First-principles data

Formula  Space group  System  Functional  Remark  Result
gas-phase dissociative ionization e⁻ + TaCl4(NMe2) → TaCl4⁺ + NMe2 + 2 e⁻  -  -  r²SCAN-D4//ωB97X-D3(BJ)  not checked against measurements  thermochemical onset at 0 K 10.16 eV
monoclinic (P21/c) Hf0.5Zr0.5O2 with Ca on 9.38% of the cation sites and compensating vacancies on 4.69% of the O sites  -  stress-free, one quasi-random Zr15Hf14Ca3O61 cell  r2SCAN  not checked against measurements; a more distorted form of the stress-free polar phase is lower  total energy difference with respect to the polar Pca2_1 polymorph -54.3 meV per formula unit
gas-phase dissociation Sn(iPr)(NMe2)2⁻ → Sn(NMe2)2⁻ + iPr  -  -  ωB97M-V//ωB97X-D3(BJ)  not checked against measurements  0 K dissociation energy 2.21 eV
amorphous InGaZnO_x (In/Ga/Zn molar ratio 3/1/2)  -  O atom (neighbours Zn at 1.94 Å (which has 5 O), In at 2.12 Å (5 O), In at 2.31 Å (6 O), In at 2.33 Å (6 O)), quenched sample no. 1, free of defects, convolved with a 1 eV broadening function, energies calibrated on the observed peak of ZnO  LAK with a full core hole on r²SCAN geometries  not checked against measurements; a learned potential made the glass  σ_peak (O K-edge absorption, 1st of 2 peaks) 1.06 Mb; σ_peak (O K-edge, 2nd of 2 peaks) 0.77 Mb
the (110) twin boundary in monoclinic HfO2  -  -  r2SCAN  a lower structure may exist  shortest Hf-Hf distance 3.28 Å; d_min(Hf-O) 2.00 Å; shortest O-O distance 2.49 Å
O vacancy with added H near the amorphous Al2O3/amorphous InGa3Zn2O8 interface  -  1.1 Å from interface 1 on the amorphous InGa3Zn2O8 side  HSE06  one site in one model; a lower structure may be missing; the passivant doesn't stay bonded at the defect; includes a wider rearrangement of the stack; not checked against measurements  E_bind of H (isolated-atom reference, positive = stable against loss of the atom), same charge +2 with and without the atom 1.72 eV
Al2O3/As-terminated GaAs(001)  -  model's only Al atom bonded to six O in the amorphous Al2O3 in a stack  PBEsol on HSE06 geometries  atoms' shifts narrowly missed their lab check; one small model of the interface; the frozen core made Al's shifts 12% off in test molecules  initial-state contribution to the Al 2p binding-energy shift, measured from the mean line inside amorphous Al2O3 -0.04 eV
two-atom system of uncharged N and Sc in free space  -  lowest electronic state found, classical scattering, repulsive part of the potential, vs. center-of-mass energy  scalar-relativistic r²SCAN  not checked against measurements  elastic momentum-transfer cross section Q_m at 100 eV 1.97 Å²
alpha-quartz SiO2  P3221  interstitial Na, net spin 0 μB at charge +1 and 1 μB at charge 0  HSE06  one charge is never the lowest (negative U); one vibration describes it poorly; such values missed their lab check  Huang-Rhys parameter for charge state +1, from the relaxed geometry of charge state 0 120; accepting-mode phonon energy ħΩ for charge state +1, along the +1/0 configuration coordinate 25 meV; accepting-mode phonon energy ħΩ for charge state 0, along the +1/0 configuration coordinate 28 meV; FWHM at 0 K of the luminescence from hole capture by a centre of charge 0 0.72 eV
amorphous oxide of Ga and Zn in the atomic ratio 5:1  -  Ga atom (neighbours O at 1.82, 1.84, 1.86 and 1.97 Å; nearest metal Ga at 3.08 Å; 4.47 Å from the defect) at an O vacancy holding one H (charge 0; as H on metal; the missing O was bonded to 3 Ga; nearest metals Ga at 1.8 Å, Ga at 2.0 Å, Ga at 2.1 Å, Ga at 3.2 Å and Ga at 3.4 Å)  r2SCAN  a learned potential made the glass; it may ionize in a larger cell; this form is never the stable one in HSE06  integrated s spin density within the atom's PAW sphere 0.011 electrons; α minus β p-electron population in the atom's PAW sphere 0.004 electrons; atomic d spin population ρ_d within the PAW radius 0.000 electrons
As in place of one Ir atom in the top plane of the stepped Ir(211) surface  -  -  BEEF-vdW on rescaled rev-vdW-DF2 geometries  the same calculation in rev-vdW-DF2 missed its lab check on pure metals  E_subst for As replacing Ir, with μ(As) = E(AsH3, gas) − (3/2)E(H2, gas) and μ(Ir) = E(solid Ir) per atom -2.42 eV; solute segregation energy (zero at the corresponding site 4.6 Å deep, negative where this site is more stable) -3.22 eV
cyclopentadienyl on NiAl(110) with mixed Al–Ni termination  -  surface cell area 1.64 nm²  r²SCAN+rVV10//rev-vdW-DF2  not checked against measurements; at best metastable in rev-vdW-DF2  average formation energy per adsorbate at a coverage of 4.9 nm⁻², relative to gas-phase CH4 and H2 6.83 eV
gaseous ZrI4⁻  -  doublet, anion of: zirconium tetraiodide  ωB97X-D3(BJ)  -  Hirshfeld charge q(Zr) 0.19 e; charge on each iodine atom by Hirshfeld partitioning -0.30 e; spin population (Hirshfeld) of the zirconium atom 0.80; per-atom I Hirshfeld spin population 0.05
Al  Fm-3m  substitutional Re solute on the Al site at a coherent (111) twin boundary  r²SCAN (VASP)  not checked against measurements; the reference site may not be converged  segregation energy at the site closest to the fault plane (negative = bound) -0.035 eV
amorphous InGaZnO4 with a low mass density of 5.53 g cm⁻³  -  Ga atom (neighbours O at 1.82, 1.84 and 1.88 Å; nearest metal In at 3.09 Å; 1.93 Å from the defect) with the most spin in its sphere at an O vacancy (charge +1; the missing O was bonded to 2 In and 2 Ga; nearest metals Ga at 1.9 Å, In at 2.1 Å, Ga at 2.5 Å, In at 2.6 Å and Ga at 3.4 Å)  HSE06 on r²SCAN geometries  not checked against measurements; a learned potential made the glass; this method's Ga and In couplings were 30 to 70% too small in two measured radicals; the isotropic part lacks core polarization; this form is never the stable one in HSE06  A_iso(⁶⁹Ga) 1503 MHz; ⁶⁹Ga hyperfine tensor principal component with the smallest absolute value 1439 MHz; ⁶⁹Ga hyperfine tensor eigenvalue of second-largest magnitude 1440 MHz; ⁶⁹Ga hyperfine tensor eigenvalue of greatest magnitude 1632 MHz
O vacancy in the vicinity of the a-InGaZnO4/a-SiO2 interface (model no. 2)  -  5.4 Å into the amorphous SiO2 from interface 1, total charge 0, reaction: Si-Si + HCl → Si-Cl + H-Si  r²SCAN+rVV10  one path at one site in one model; may include a change elsewhere in the stack; not checked against measurements  barrier for the forward reaction 1.67 eV; reverse barrier 1.35 eV; energy change of the reaction (products minus reactants) 0.32 eV
Al(Me-amd)(CH3) adsorbed on Ru(10-15)  -  Me-amd: N,N'-dimethylacetamidinate  rev-vdW-DF2  some starts fell apart, so it may be short-lived  minimum adsorbate–surface Al–Ru distance 2.55 Å; minimum adsorbate–surface C–Ru distance 2.19 Å; minimum adsorbate–surface N–Ru distance 2.10 Å; intra-adsorbate Al–C bond length 2.35 Å; intra-adsorbate Al–N bond length 1.98 Å; max. C-N bond length (adsorbate) 1.49 Å
surface reaction SiHN(CH3)2_ads → N(CH3)2_ads + SiH_ads on CoSi2(111), Si termination  -  -  rev-vdW-DF2  -  stretched N-Si bond length in the TS geometry (bond breaking) 2.40 Å; ν‡ (magnitude of the imaginary frequency, fixed slab) 78 cm-1; q_Bader(ads) at the TS -0.32 e; ΔE_ZPE‡ for the forward reaction -0.04 eV
the gas-phase reaction WO2F2 + H2 → WO2HF + HF  -  -  PBE0-D3(BJ)  not checked against measurements  ΔH(298 K) of reaction 110.4 kJ/mol; reaction entropy at 298 K and 1 bar 31 J/(mol K)
the gas-phase reaction Ge2H6 + HF → GeH2(GeH3)F + H2  -  -  CCSD(T)//PBE0-D3(BJ)  not checked against measurements; the barrier from the reactants' complex may be much higher  one-step barrier height in enthalpy at 298 K with respect to the free reactants 171.2 kJ/mol
the gas-phase insertion HfI4 + SiCl2 → Hf(SiCl2I)I3  -  -  collision-limit rate theory on PBE0-D3(BJ)//ωB97X-D3(BJ)  the same calculation in ωB97M-V missed its lab check on rates; no saddle was found, and the real rate may be far lower; may be far slower at low pressure; the bond is only partly broken in the product  log10 of an upper bound on the high-pressure-limit rate coefficient in cm³ molecule⁻¹ s⁻¹ at 100 °C -9.6; log10 of an upper bound on the high-pressure-limit rate coefficient in cm³ molecule⁻¹ s⁻¹ at 200 °C -9.6; log10 of an upper bound on the high-pressure-limit rate coefficient in cm³ molecule⁻¹ s⁻¹ at 300 °C -9.5; log10 of an upper bound on the high-pressure-limit rate coefficient in cm³ molecule⁻¹ s⁻¹ at 400 °C -9.5
Ta- and N-doped o-ZrO2 (Pca2₁), Ta on 12.5% of cation sites and N on 6.25% of anion sites  -  zero stress, one Zr28Ta4O60N4 special quasirandom structure (SQS)  r2SCAN  not checked against measurements  mean electronic dielectric constant 5.36
beta-Si3N4  -  B dopant on a Si site (B_Si), charge 0, spin 1/2, about Cs symmetry, nucleus: N with 1 B at 1.58 Å and 2 Si at 1.73 Å, 2.64 Å from the atom with the most spin, mean of 2 alike  r²SCAN on HSE06 geometries  -  ¹⁴N quadrupole coupling constant e²qQ/h -2.49 MHz; net spin within the atom's Voronoi cell 0.024 electrons
silicon vacancy (V_Si) in the vicinity of the Si(110)-SiO2 interface  -  1.0 Å into the Si from interface 1, at a site bonded to 1 O + 3 Si, Fermi level at the VBM of Si, against Si  HSE06  one site in one model; includes a wider rearrangement of the stack; not converged with the cell's size; not checked against measurements  ΔE_f, charge state +2 2.06 eV